Calculated properties

* SnZrSe2Te2 (Cm): rSCAN N(E) within ~0.2 eV of E_F 0.242 states/eV per atom